First-principles data

DFT (r2SCAN) predicts that TiVO₄ (Cmcm) has a density of states within about 0.4 eV of the Fermi energy of 0.365 states/eV per atom, a spin polarization near the Fermi level of 87.43 % and a largest on-site spin moment of 0.557 Bohr magnetons. DFT (PBE) gives the (100) face of NbAsP (C2/m) (4.0 Å thin film) an E_vac − E_F of 4.4 eV.